Calculated properties

BaGa4Sb2O12 in I4/m, at 600 K by r²SCAN → cubic anharmonic force as a percentage of the harmonic force at classical thermal displacements 18, percent 4-phonon contribution to τ⁻¹ of heat-carrying phonons 10, coherence contribution to lattice thermal conductivity in percent 25
InB5O8(OH)2 in C2, positive charge carriers (holes) by r2SCAN+SOC (remark: The holes are so heavy that they may hop rather than move in bands, which the calculation assumes) → Seebeck coefficient α for a doping density of 1e+18/cm³ at 300 K 789 μV/K, Seebeck coefficient α for a doping density of 1e+19/cm³ at 300 K 591 μV/K, Seebeck coefficient α for a doping density of 1e+20/cm³ at 300 K 393 μV/K, Seebeck coefficient α for a doping density of 1e+21/cm³ at 300 K 195 μV/K